Simulation summary

Compound  System  Method  Remark  Result
wurtzite CoO(0001) with 5.7 bridging OH per nm² (a model of native cobalt oxide)  reaction O-H* + Hf(NEtMe)4 → O-Hf(NEtMe)3* + HNEtMe (Hf(NEtMe)4 = tetrakis(ethylmethylamido)hafnium), simulation cell cross-section 1.40 nm²  rev-vdW-DF2//r²SCAN+rVV10  not checked against measurements; this method nearly closes the oxide's gap  reaction energy from the separated reactants to the adsorbed products -2.67 eV; ΔEr for non-interacting reactants going to non-interacting products -2.12 eV; E_des of the gaseous product 0.55 eV
RuCl2(CO)3* + AlCl3* → RuCl(CO)3* + AlCl4* step on the (100) surface of RuAl with Al termination  -  optB88-vdW//rev-vdW-DF2  this method puts whole depositions too far uphill  reaction energy with each species adsorbed separately -0.67 eV
bond scission of adsorbed CHCHCHCCH that gives CHCCH* and C2H2* on the Si-terminated (10-12) surface of TaSi2  -  RPBE//rev-vdW-DF2  not checked against measurements; the surface itself rearranges  reaction energy with each species adsorbed separately -0.15 eV
elementary step NH2* + O* → NH* + OH* on Al/Co-terminated CoAl(110)  -  r²SCAN+rVV10//rev-vdW-DF2  not checked against measurements; the slab's lower magnetic state isn't used  reaction energy with each species adsorbed separately -0.05 eV
CH2C(O)CHCO* dissociation into CH2C(CH)O* and CO* on Ni(111)  -  optB88-vdW//rev-vdW-DF2  not checked against measurements  reaction energy with each species adsorbed separately -0.40 eV
amorphous Si3N4 with surface densities of 4.3 NH2 and 4.3 NH per nm²  reaction toluidine → C7H8N* + H* (by N-H scission, opening one of the surface's Si-N bonds; toluidine = p-toluidine), simulation cell cross-section 1.16 nm²  r²SCAN+rVV10  not checked against measurements; its edge-sharing tetrahedra may be unusually reactive; one patch of a glass that a learned potential made; the slab has a lower form  reaction energy from the separated reactants to the adsorbed products -1.27 eV
the reaction Co(CH2CHCH)* → Co* + CH2CHCH* on Co(0001)  -  r²SCAN+rVV10//rev-vdW-DF2  this method puts whole depositions too far uphill  reaction energy with each species adsorbed separately -0.07 eV
reaction acac* + HI* → Hacac* + I* on Rh(111)  Hacac: acetylacetone (enol), acac: acetylacetonate  rev-vdW-DF2  not checked against measurements  reaction energy with each species adsorbed separately -1.92 eV
dehydrated amorphous SiO2 with 1.4 free OH groups per nm² and strained, exposed Si atoms  reaction [C6H6N]* + Ru(tmm)(CO)3 → [C6H6N]Ru(tmm)(CO)2* + CO (Ru(tmm)(CO)3 = tricarbonyl(trimethylenemethane)ruthenium) at a full inhibitor layer of aniline (bound by aniline → C6H6N* + H*; 1.4 per nm²), less one molecule per cell,, simulation cell cross-section 1.45 nm²  optB88-vdW//r²SCAN+rVV10  not checked against measurements; one patch of a glass that a learned potential made; the slab has a lower form  reaction energy from the separated reactants to the adsorbed products 1.10 eV
reaction Ti(N(CH3)2)2(NH)* → Ti(N(CH3)2)2* + NH* on N/Ti-terminated TiN(100)  -  optB88-vdW//rev-vdW-DF2  this method puts whole depositions too far uphill  reaction energy with each species adsorbed separately 1.93 eV
Ge(100)-(2×1) slab fully Cl-capped at the dimers, one Cl per dimer atom  etch step (*Ge)GeCl3 → *GeCl + GeCl2(g) (GeCl2 leaving; once the site has reacted with 2 HCl), 1.28 nm^2 surface supercell  RPBE//r²SCAN+rVV10  r2SCAN+rVV10 missed its lab check on desorption; includes the strain of a crowded layer  energy of reaction with the products at infinite separation -0.89 eV; desorption energy of the volatile product -0.31 eV
disordered RuO2 layer on Ru(0001), with 3.8 OH per nm² (a model of ruthenium's native oxide)  reaction O-H* + Hf(NMe2)4 → O-Hf(NMe2)3* + HNMe2 (Hf(NMe2)4 = tetrakis(dimethylamido)hafnium) at a full inhibitor layer of (dimethylamino)trimethylsilane (bound by SiMe3(NMe2) + H* → SiC3H9* + C2H7N; 2.5 per nm²), less one molecule per cell,, simulation cell cross-section 1.57 nm²  rev-vdW-DF2//r²SCAN+rVV10  not checked against measurements; its electronic state is in doubt; one patch of a glass that a learned potential made  reaction energy from the separated reactants to the adsorbed products -2.15 eV; ΔEr for non-interacting reactants going to non-interacting products -2.25 eV